{"compound": "I2OSr2", "space_group": "Ibam", "method": "r2SCAN", "CB to CB+1 separation ΔE at the CBM k-point [eV]": 1.37, "minimum splitting between the top two valence bands near the VBM [eV]": 0.00, "hole effective mass in the lightest direction [m₀]": 0.88, "hole effective mass in the heaviest direction [m₀]": 4.65, "splitting between the spin-up and spin-down valence band maxima [eV]": 0.00, "splitting between the top two valence bands at the VBM [eV]": 0.41}
{"compound": "Ba3PbS4", "space_group": "Pm-3m", "method": "r2SCAN+rVV10", "CB to CB+1 separation ΔE at the CBM k-point [eV]": 0.00, "minimum splitting between the top two valence bands near the VBM [eV]": 0.71, "hole effective mass in the lightest direction [m₀]": 0.31, "hole effective mass in the heaviest direction [m₀]": 0.31, "splitting between the spin-up and spin-down valence band maxima [eV]": 0.00, "splitting between the top two valence bands at the VBM [eV]": 0.83}
{"compound": "Bi2HfO4S", "space_group": "Pc", "method": "r2SCAN+rVV10", "CB to CB+1 separation ΔE at the CBM k-point [eV]": 0.24, "minimum splitting between the top two valence bands near the VBM [eV]": 0.00, "hole effective mass in the lightest direction [m₀]": 0.48, "hole effective mass in the heaviest direction [m₀]": 35.22, "splitting between the spin-up and spin-down valence band maxima [eV]": 0.00, "splitting between the top two valence bands at the VBM [eV]": 0.00}
{"compound": "Ag2O4SiZn", "space_group": "P21/c", "method": "r2SCAN", "CB to CB+1 separation ΔE at the CBM k-point [eV]": 1.55, "minimum splitting between the top two valence bands near the VBM [eV]": 0.00, "hole effective mass in the lightest direction [m₀]": 1.70, "hole effective mass in the heaviest direction [m₀]": 22.65, "splitting between the spin-up and spin-down valence band maxima [eV]": 0.00, "splitting between the top two valence bands at the VBM [eV]": 0.07}
{"compound": "CsSbO(OH)4", "space_group": "P-1", "method": "r2SCAN", "CB to CB+1 separation ΔE at the CBM k-point [eV]": 2.26, "minimum splitting between the top two valence bands near the VBM [eV]": 0.00, "hole effective mass in the lightest direction [m₀]": 14.65, "hole effective mass in the heaviest direction [m₀]": 42.38, "splitting between the spin-up and spin-down valence band maxima [eV]": 0.00, "splitting between the top two valence bands at the VBM [eV]": 0.08}
{"compound": "ZnO", "space_group": "P4/nmm", "measured": "ZnO (wurtzite, P63mc): hole mass 0.59 m_e", "method": "r2SCAN+rVV10", "CB to CB+1 separation ΔE at the CBM k-point [eV]": 3.60, "minimum splitting between the top two valence bands near the VBM [eV]": 0.92, "hole effective mass in the lightest direction [m₀]": 0.34, "hole effective mass in the heaviest direction [m₀]": 2.84, "splitting between the spin-up and spin-down valence band maxima [eV]": 0.00, "splitting between the top two valence bands at the VBM [eV]": 1.14}
{"compound": "Ba2O6PtTi", "space_group": "Fm-3m", "method": "r2SCAN", "CB to CB+1 separation ΔE at the CBM k-point [eV]": 0.00, "minimum splitting between the top two valence bands near the VBM [eV]": 0.00, "hole effective mass in the lightest direction [m₀]": 2.53, "hole effective mass in the heaviest direction [m₀]": 2.53, "splitting between the spin-up and spin-down valence band maxima [eV]": 0.00, "splitting between the top two valence bands at the VBM [eV]": 0.00}
{"compound": "Hf(CN2)2", "space_group": "Pbcn", "method": "r2SCAN", "CB to CB+1 separation ΔE at the CBM k-point [eV]": 0.45, "minimum splitting between the top two valence bands near the VBM [eV]": 0.05, "hole effective mass in the lightest direction [m₀]": 0.67, "hole effective mass in the heaviest direction [m₀]": 6.85, "splitting between the spin-up and spin-down valence band maxima [eV]": 0.00, "splitting between the top two valence bands at the VBM [eV]": 0.30}
{"compound": "SiO2 (silicon dioxide)", "space_group": "P212121", "method": "r2SCAN", "CB to CB+1 separation ΔE at the CBM k-point [eV]": 0.37, "minimum splitting between the top two valence bands near the VBM [eV]": 0.00, "hole effective mass in the lightest direction [m₀]": 2.39, "hole effective mass in the heaviest direction [m₀]": 25.08, "splitting between the spin-up and spin-down valence band maxima [eV]": 0.00, "splitting between the top two valence bands at the VBM [eV]": 0.02}
{"compound": "H4LiNO4Se", "space_group": "Pna21", "method": "r2SCAN", "CB to CB+1 separation ΔE at the CBM k-point [eV]": 1.08, "minimum splitting between the top two valence bands near the VBM [eV]": 0.00, "hole effective mass in the lightest direction [m₀]": 5.93, "hole effective mass in the heaviest direction [m₀]": 23.78, "splitting between the spin-up and spin-down valence band maxima [eV]": 0.00, "splitting between the top two valence bands at the VBM [eV]": 0.11}
{"compound": "Ba3O5S2Sn2", "space_group": "I213", "method": "r2SCAN+rVV10", "CB to CB+1 separation ΔE at the CBM k-point [eV]": 2.22, "minimum splitting between the top two valence bands near the VBM [eV]": 0.00, "hole effective mass in the lightest direction [m₀]": 3.33, "hole effective mass in the heaviest direction [m₀]": 3.33, "splitting between the spin-up and spin-down valence band maxima [eV]": 0.00, "splitting between the top two valence bands at the VBM [eV]": 0.04}
{"compound": "Bi2HfO4Se", "space_group": "P21/c", "method": "r2SCAN+rVV10", "CB to CB+1 separation ΔE at the CBM k-point [eV]": 0.34, "minimum splitting between the top two valence bands near the VBM [eV]": 0.00, "hole effective mass in the lightest direction [m₀]": 0.41, "hole effective mass in the heaviest direction [m₀]": 43.61, "splitting between the spin-up and spin-down valence band maxima [eV]": 0.00, "splitting between the top two valence bands at the VBM [eV]": 0.00}
{"compound": "HfMg4N4", "space_group": "I-4", "method": "r2SCAN", "CB to CB+1 separation ΔE at the CBM k-point [eV]": 3.34, "minimum splitting between the top two valence bands near the VBM [eV]": 0.04, "hole effective mass in the lightest direction [m₀]": 2.94, "hole effective mass in the heaviest direction [m₀]": 12.14, "splitting between the spin-up and spin-down valence band maxima [eV]": 0.00, "splitting between the top two valence bands at the VBM [eV]": 0.20}